AgSnTe<sub>2</sub> (#123), (201) facet; r²SCAN+rVV10 (remark: perhaps lowered by a distortion); surface energy σ 0.5 J/m²
Ca<sub>2</sub>Ru<sub>3</sub>CuGe<sub>4</sub> (#115); DFT (r2SCAN); ΔE<sub>f</sub> -0.5 eV atom⁻¹